Computed values

process RuOCl3(g) + e⁻ → RuCl3(g) + O⁺(g) + 2e⁻
functional: ωB97M-V//ωB97X-D3(BJ)
remark: not checked against measurements
thermochemical threshold at 0 K: 17.68 eV

reaction SiCl(SH)(g) + e⁻ → SiCl⁺(g) + SH(g) + 2e⁻
functional: PBE0-D3(BJ)//ωB97X-D3(BJ)
remark: not checked against measurements
thermochemical threshold at 0 K: 11.07 eV